First-principles data

Within r2SCAN+rVV10, polar orthorhombic (Pca21) HfO2 with Ca on 3.12% of the cation sites, compensating vacancies on 1.56% of the O sites and uncompensated vacancies on 1.56% of the O sites (stress-free, one quasi-random Hf31CaO62 cell, uniform polarization reversal through the tetragonal structure) is found to have a transition-state volume per cation of 33.20 Å^3 and a theoretical bandgap energy (at the transition state) of 1.89 eV. The reaction Si-O + H2O → Si-OH + H-O of one molecule with one Si-O bond in amorphous carbon-doped silicon oxide (SiCOH) with a methyl/Si molar ratio of one third (represented by Si30C10O55H30) (for one representative 1.6 Å Si–O bond, attacked Si coordinated by 4 O, leaving O by 2 Si, Si–O–Si angle 145°) was studied in PBE0-D3(BJ) on r2SCAN+rVV10 geometries (remark: not checked against measurements; the glass is a bond-switching model), where its pre-reaction complex (PRC) formation energy from the free gas molecule and the empty glass host equals -0.28 eV. Within r2SCAN+rVV10 + harmonic transition-state theory on rescaled r2SCAN geometries and vibrations, O migration by the interstitial mechanism in Ta2N (space group P-31m) (in the fastest direction, within the (001) plane) (remark: not checked against measurements) is found to have a common logarithm of the diffusion constant in m² s⁻¹ at 100 °C of -24.0, a common logarithm of the diffusion constant in m² s⁻¹ at 400 °C of -16.2, a common logarithm of the diffusion constant in m² s⁻¹ at 800 °C of -12.6, an Arrhenius activation energy E_a of diffusion at 400 °C of 1.29 eV and a log10 of the diffusion pre-exponential factor D_0 (m²/s) at 400 °C of -6.5. Within transition-state theory with Eckart tunneling on r2SCAN-D4//ωB97X-D3(BJ), the formation of RhH(NH2)Cl(CO)2 from RhCl(CO)2 and NH3 by gas-phase oxidative addition (remark: the same calculation in ωB97M-V missed its lab check on rates; may be far slower at low pressure; the pair may be trapped as a complex) is found to have a log₁₀ of the second-order rate constant (cm³ molecule⁻¹ s⁻¹) in the infinite-pressure limit at 100 °C of -18.3, a log₁₀ of the second-order rate constant (cm³ molecule⁻¹ s⁻¹) in the infinite-pressure limit at 200 °C of -17.4, a log₁₀ of the second-order rate constant (cm³ molecule⁻¹ s⁻¹) in the infinite-pressure limit at 300 °C of -16.7 and a log₁₀ of the second-order rate constant (cm³ molecule⁻¹ s⁻¹) in the infinite-pressure limit at 400 °C of -16.1. Within r2SCAN+rVV10, a surface W atom (bonded to 10 W, and to Cl of the adsorbate; 0.1 Å above the adsorbate-free surface's top heavy atom; one of 2 alike) beside the adsorbed product of the step MoO2Cl2 → MoOCl2* + O* on pristine W(110) (adsorption density 0.88 nm⁻²) (remark: the product may have lower forms) is found to have a shortest W-W bond distance of 2.64 Å, a longest W–W bond length of 3.19 Å and a length of the W-Cl bond to the adsorbed species of 2.55 Å. the dissociation step *RuH(PF2)2(PF3) → *RuH(PF2)(PF3) + *PF2 on the (0001) facet of Ru was studied in rev-vdW-DF2 (remark: this method missed its lab check; an earlier saddle may be higher), where its E_TS − E_IS, with the adsorbed reactant as initial state equals 0.53 eV. The reaction HF(g) → HF(surface, split or whole) on α-cristobalite SiO2(101) with 4.9 single silanols per nm², after adsorbing 4.9 HF per nm² (1.63 nm² cell) was studied in RPA@PBEsol//r2SCAN+rVV10 (remark: not checked against measurements), where its average reaction energy from zero to this coverage equals -0.73 eV. Within rev-vdW-DF2, the band of the scissor of NH2 bonded to Si (one mode per cell) at the reacting site after the step NH3(g) → NH2* + H* (at the two atoms of one dimer (bare Si and bare Si)) on bare Si(001) slab with the (2×1) reconstruction (2.4 nm² surface cell) (remark: the product may have lower forms) is found to have a harmonic frequency of 1513 1/cm. A Ga atom (with a share of the trapped electrons; neighbours O at 1.87, 1.87 and 1.97 Å; nearest metal Zn at 2.55 Å; 1.53 Å from the defect) at an O vacancy (charge 0; the missing O was bonded to 1 In, 1 Ga and 1 Zn; nearest metals Ga at 1.5 Å, Zn at 1.6 Å, In at 2.2 Å, Zn at 3.3 Å and Zn at 3.4 Å) in a-In–Ga–Zn–O with cation ratio In:Ga:Zn = 2:1:2 was studied in HSE06 on r2SCAN geometries (remark: such values missed their lab check; a learned potential made the glass), where its ⁷¹Ga quadrupole coupling C_Q (eQV_zz/h) equals 15.1 MHz and its electric field gradient asymmetry parameter equals 0.31. Within HSE06-D3//r2SCAN+rVV10, NH3 adsorbed on fluorinated rutile SnO2(110), with 4.7 terminal F and 4.7 bridging F per nm² (coverage 0.78 per nm², intact) (remark: not checked against measurements; depends on the slab's thickness) is found to have an energy of adsorption, negative when adsorption is favorable of -1.17 eV. SnCl4 adsorbed on a-Si2N2O surface with 1.7 NH2 nm⁻², 3.4 OH nm⁻² and 3.4 NH nm⁻² (surface cell area 1.18 nm²) was studied in transition-state theory on HSE06-D3(BJ)//r2SCAN+rVV10 (remark: not checked against measurements; one patch of a glass that a learned potential made; the slab has a lower form), where its Arrhenius E_a for molecular desorption at 250 °C equals 1.23 eV, its log10[k_des,mol (s⁻¹)] at 150 °C equals 3.6, its log10[k_des,mol (s⁻¹)] at 250 °C equals 6.5, its log10[k_des,mol (s⁻¹)] at 350 °C equals 8.4 and its log10[k_des,mol (s⁻¹)] at 450 °C equals 9.7. a •N=Si2 center near the interface of Si3N4 on Si(001) (at a depth of 4.2 Å in amorphous Si3N4 from interface 2) was studied in TASK (remark: one site in one model; shallow levels aren't counted), where its stable charge state throughout the Si band gap equals -1 e. Within HSE06-D3(BJ)//r2SCAN+rVV10, the reaction Al(CH3CN)* + CH3CN(g) → Al(CH3CN)2* at a top Al atom (originally bonded to 3 O and 3 F) on fluorinated α-Al2O3(0001), with 15.3 F per nm² (1.37 nm² cell) (remark: not checked against measurements; a state may be metastable) is found to have a reaction energy of the ligand uptake step of -1.13 eV. Within r2SCAN+rVV10, a shorted ferroelectric capacitor with P4mm PbTiO3(001) meeting the terminal Ir plane of IrAl(001) at both interfaces (16 cation planes thick, ending in TiO2 below and PbO above, CsCl-type IrAl strained to fit the film, abrupt single-domain model, polarized toward the top interface) (remark: not checked against measurements) is found to have an average out-of-plane polar off-centering of cations relative to anions in the bulk of 0.41 Å. Within CCSD(T)//ωB97X-D3(BJ), the gas-phase dissociative electron attachment e⁻ + CpH → C5H5 (SMILES [C]1=CCC=C1) + H⁻ (parent molecule: cyclopentadiene) (remark: not checked against measurements) is found to have a 0 K thermochemical limit for the reaction of 4.21 eV. One impact of a neutral 6.8 eV Xe atom on bare Pt(111) surface (incident at 30° from the normal, on a line that passes 0.39 Å from Pt at the top and 0.99 Å from Pt 2.3 Å below the top, slab at 0 K, depths below the host's highest atom, negative above it) was studied in r2SCAN molecular dynamics (remark: one trajectory, not a mean), where its slab kinetic energy at 1.3 fs equals 0.00 eV, its slab kinetic energy at 24 fs equals 0.00 eV, its slab kinetic energy at 44.4 fs equals 0.00 eV, its slab kinetic energy at 65 fs equals 0.00 eV, its slab kinetic energy at 87 fs equals 0.15 eV and its slab kinetic energy at 97.5 fs equals 0.99 eV. Within RPBE//rev-vdW-DF2, a layer of SiH3 adsorbed on the silicon-terminated (210) face of HfSi (indexed with b < c < a) (supercell area of 1.07 nm²) (remark: not checked against measurements; at best metastable in rev-vdW-DF2) is found to have an adlayer formation energy per adsorbate at 7.5/nm², with gaseous SiH4 and H2 as reference states of 0.12 eV and an adlayer formation energy per adsorbate at 9.4/nm², with gaseous SiH4 and H2 as reference states of 0.58 eV. Within HSE06 ΔSCF on r2SCAN+rVV10 geometries, an O atom (in C12H27HfO3; bonded to C and Hf, and to Hf of the surface; one of 2 alike) of the adsorbed product of the step O-H* + Hf(OtBu)4 → O-Hf(OtBu)3* + tBuOH on hydroxylated (-111) surface of monoclinic HfO2 with 2.3 terminal and 2.3 bridging OH groups per nm² (adsorption density 0.76 nm⁻²) (remark: its lab check passed, but had no case like this; the product may have lower forms) is found to have a binding energy E_b of the oxygen 1s level with respect to the vacuum level of the surface without adsorbates (calibrated to one measured line) of 536.54 eV and a ΔBE(O 1s) vs. the substrate peak of 1.34 eV. Within r2SCAN+rVV10, the reaction N-H* + N-AlCl2* → (N)2AlCl* + HCl (later ligand exchange; following N-H* + AlCl3 → N-AlCl2* + HCl; the grafted Al is bonded to one N and two NH2 of the surface) on AlN(10-10), outermost Al atoms each bonded to one NH2, outermost N atoms each bonded to one H (0.93 nm² supercell) (remark: not checked against measurements; may be largely strain; other bonds change too) is found to have a reaction energy to the separated products of 3.19 eV, a surface reaction energy excluding product desorption of 1.59 eV and a desorption energy of the volatile product of 1.61 eV. In experiments on Pd2Si (P-62m), the work function is 5.1 eV (approximate mid-value of reported values). The (10-11) facet of Pd2Si (space group P-62m) (outer planes as cut: Pd/Pd/Si/PdSi at depths of 0.0/0.5/0.7/1.2 Å) was studied in rev-vdW-DF2 (remark: not checked against measurements), where its work function equals 4.84 eV. Si on Zr's site in monoclinic ZrO2 (space group P21/c) (in its lowest form at each charge) was studied in DD-r2SCAN (remark: the supercell may bias an open shell's anisotropy; not checked against measurements), where its lowest of the three principal elastic dipole components, charge +1, Fermi level pinned to the VBM (positive = lattice dilation) equals -13.3 eV, its middle principal elastic dipole moment at charge +1, Fermi level at VBM (sign convention: positive expands the crystal) equals 8.6 eV and its largest principal value of the elastic dipole tensor in charge state +1 with the Fermi level at the VBM (positive for lattice expansion) equals 17.9 eV. dissociative electron ionisation of an isolated AlI3 molecule giving neutral AlI2, I⁺ and 2 outgoing electrons was studied in CCSD(T)//ωB97X-D3(BJ) (remark: not checked against measurements), where its 0 K thermochemical limit for the reaction equals 13.56 eV. Within harmonic transition-state theory on rev-vdW-DF2, SiH2* dissociation to SiH* and H* on Mo/Si-terminated t-MoSi2(110) (remark: this method missed its lab check on barriers; only an estimate, as no saddle converged) is found to have a log10(k_f/s⁻¹) at 200 °C of 12.3, a log10(k_f/s⁻¹) at 300 °C of 12.4, a log10(k_f/s⁻¹) at 400 °C of 12.5 and a log10(k_rev/s⁻¹) at 300 °C, per site at unit coverages of 12.2. gaseous Rh(CH3O)Cl2 was studied in r2SCAN-D4//ωB97X-D3(BJ), where its singlet–triplet gap (E_T − E_S) equals -1.5 kJ mol⁻¹. Within HSE06 on r2SCAN geometries, an H atom (of a hydroxyl; nearest O at 0.982 and 1.90 Å; its O has Ga at 1.90 Å (which has 4 O), In at 2.32 Å (6 O)) at interstitial H (charge -1; as a hydroxyl; nearest metals Ga at 2.4 Å, Zn at 2.6 Å, In at 2.8 Å, Ga at 3.1 Å and Zn at 3.3 Å) in non-crystalline InGaZnO4 (remark: such values missed their lab check, which had only other elements; a learned potential made the glass; metals trap two of the electrons, and in HSE06 such forms are almost never as stable as charge +1; includes a lasting rearrangement of the glass) is found to have a nuclear quadrupole coupling constant C_Q of ²H of 0.243 MHz and an electric field gradient asymmetry parameter of 0.10. Within r2SCAN+rVV10, the etch step *AuCl2 + *Cl → AuCl3(g) (the Au is an adatom, and takes Cl from the terrace) on Au(111) with 3.4 Cl per nm² on its terrace (1.16 nm² cell) (remark: the saddle may be that of another motion) is found to have a gold-chlorine distance in the transition-state geometry, for the bond that forms of 2.39 Å, a r(Au-Cl) at the TS, bond broken of 4.93 Å and a ν_imag of the transition state (lower bound) of 24 1/cm. Within scalar-relativistic MP2, a pair of neutral Ne and Ag atoms in vacuum (zero of energy at infinitely separated atoms, lowest electronic state obtained) (remark: not checked against measurements) is found to have an interaction energy ΔE_int at 1.8 Å of 2.475 eV, an interaction energy ΔE_int at 2 Å of 1.176 eV, an interaction energy ΔE_int at 2.2 Å of 0.590 eV, an interaction energy ΔE_int at 2.4 Å of 0.306 eV, an interaction energy ΔE_int at 2.6 Å of 0.160 eV and an interaction energy ΔE_int at 2.8 Å of 0.082 eV. Within rev-vdW-DF2, the reaction Al(CH3CH(CH2)CH3)3Cl* → Al(CH3CH(CH2)CH3)3* + Cl* on Al-terminated Al3Ta(110) is found to have an Al–Cl distance in the transition state, breaking bond of 3.62 Å, a rigid-slab imaginary frequency at the first-order saddle point, given as a positive number of 18 1/cm, a net adsorbate charge at the transition state from Bader analysis of -0.96 e and a ΔE_ZPE‡ for the forward reaction of 0.00 eV. Within LC-ωPBE-D3(BJ)/SMD//B3LYP-D4, the formation of CH3(NH2) and Si(OH)4 from Si(OH)3(NHCH3) and H2O in aqueous solution (1 M undissociated species in pure water, implicit solvent only) (remark: checked against only a few measurements) is found to have a Δ_rG(25 °C) of -47.6 kJ mol⁻¹. Within transition-state theory on r2SCAN-D4//PBE0-D3(BJ), the gas-phase reaction Mo(OiPr)4 → MoH(OiPr)3 + Me2CO (remark: not checked against measurements; the saddle lies below the separated products; a ground state's spin is unsure) is found to have a lg(k∞/s⁻¹) at T = 200 °C of 1.1, a lg(k∞/s⁻¹) at T = 300 °C of 3.2 and a lg(k∞/s⁻¹) at T = 400 °C of 4.8. the short-circuited Ru(0001)/Pca2_1-Hf0.5Zr0.5O2(111)/Ru(0001) heterostructure (6 cation planes thick, ordered alloy, hcp Ru strained to fit the film, abrupt single-domain model, polarization counted from cubic fluorite, polarized from bottom to top, with one O vacancy just above cation plane 4 from the bottom (by its place in the cubic fluorite), on a site that is threefold in the bulk, one per 45 Å², neutral cell, planes counted from the interface that the polarization points away from) was studied in r2SCAN+rVV10 (remark: not checked against measurements), where its DOS at the Fermi level in cation layer 1 equals 0.093 per eV per cation, its DOS at the Fermi level in cation layer 2 equals 0.0065 per eV per cation, its DOS at the Fermi level in cation layer 3 equals 0.018 per eV per cation, its DOS at the Fermi level in cation layer 4 equals 0.36 per eV per cation, its DOS at the Fermi level in cation layer 5 equals 0.15 per eV per cation and its DOS at the Fermi level in cation layer 6 equals 0.14 per eV per cation. the reaction AlCl* + H* → Al* + HCl* on Al/Co-terminated CoAl(110) was studied in harmonic transition-state theory on rev-vdW-DF2 (remark: this method missed its lab check on barriers; no saddle was found on the path), where its log10 of the site-normalized forward rate constant in s⁻¹ at unit coverages, 200 °C equals -13.1, its log10 of the site-normalized forward rate constant in s⁻¹ at unit coverages, 300 °C equals -8.2 and its log10 of the site-normalized forward rate constant in s⁻¹ at unit coverages, 400 °C equals -4.8.